Computed values

## gaseous SiPhF2⁺, cation of: difluoro(phenyl)silicon
ωB97M-V//ωB97X-D3(BJ) results
ground-state spin multiplicity: 1

## gas-phase reaction TeH(NEtMe) → TeH2 + MeN=CHMe
ωB97M-V//PBE0-D3(BJ) results
remark: not checked against measurements
reaction enthalpy at 298 K: 20.3 kJ/mol
Gibbs energy of reaction at 298 K and 1 bar: -26 kJ/mol
Gibbs energy of reaction at 500 K and 1 bar: -59 kJ/mol
Gibbs energy of reaction at 700 K and 1 bar: -90 kJ/mol

## clean (101) facet of anatase-phase TiO$_{2}$, ordered monolayer of the carboxylic acid C7H6O2 (R-COOH → RCOO* + H*, R = phenyl, H* on a surface anion), molecular coverage 3.45 nm⁻², 2 per periodic cell
r2SCAN+rVV10 on rev-vdW-DF2 geometries results
remark: this kind of calculation missed its lab check; such changes were mostly too negative
change in work function on coating (the step in the vacuum level, with no band bending): -1.52 eV

## wurtzite AlN with Sc on 8.33% of the cation sites, (0001) film at +3% biaxial strain, one quasi-random Al44Sc4N48 cell
r2SCAN+rVV10 results
mean Bader charge of Al: 2.49 e
mean Bader charge of Sc: 1.91 e
mean Bader charge of N: -2.45 e

## a-InGaZnO$_{4}$ (low density, 4.75 g/cc), O atom (bonded to 1 In and 2 Zn; 3.89 Å from the defect) at interstitial H (charge -1; as H on metal; nearest metals Ga at 1.6 Å, Zn at 2.4 Å, Ga at 3.3 Å, Zn at 3.4 Å and Zn at 3.5 Å)
LAK on r2SCAN geometries results
remark: such values missed their lab check; a learned potential made the glass; usually not the lowest form at this charge
quadrupole coupling C_Q of ¹⁷O: 4.02 MHz

## NiSi (Pnma, no. 62), platinum substitutional on silicon (PtSi), rich limits from the elemental reference phases or the onset of spontaneous vacancy formation, neglecting secondary compound phases
RPBE on r2SCAN geometries results
remark: not checked against measurements; may not be converged with the cell's size
solution energy (Ni-rich, Pt from bulk Pt): 0.14 eV
solution energy (Si-rich, Pt from bulk Pt): 1.06 eV

## amorphous Ga2O3, O atom (neighbours Ga at 1.86 Å (which has 3 O), Ga at 1.88 Å (5 O), Ga at 1.91 Å (4 O); 2.6 Å from the defect) at an O vacancy holding one H (charge 0; as H on metal; the missing O was bonded to 3 Ga; nearest metals Ga at 1.9 Å, Ga at 2.0 Å, Ga at 3.0 Å, Ga at 3.0 Å and Ga at 3.0 Å)
LAK on r2SCAN geometries results
remark: not checked against measurements; a learned potential made the glass; this form is never the stable one in HSE06
isotropic ¹⁷O hyperfine coupling: -100 MHz
principal ¹⁷O hyperfine value (smallest in size): -88.0 MHz
principal ¹⁷O hyperfine value (middle in size): -89.0 MHz
principal ¹⁷O hyperfine value (largest in size): -123 MHz

## ferroelectric orthorhombic HfO$_{2}$, nitrogen substitutional on oxygen (NO), charge 0, spin 1/2, on the O site with 3 Hf at a mean 2.10 Å, about C1 symmetry, nucleus: Hf with 6 O at 2.04 to 2.27 Å and 1 N at 2.18 Å, 2.18 Å from the atom with the most spin
DD-PBE0 on HSE06 geometries results
remark: the electron may be partly the host's own; the isotropic part lacks core polarization
isotropic ¹⁷⁷Hf hyperfine coupling a: -20.4 MHz
axial ¹⁷⁷Hf hyperfine coupling b (A∥ = a + 2b): -0.44 MHz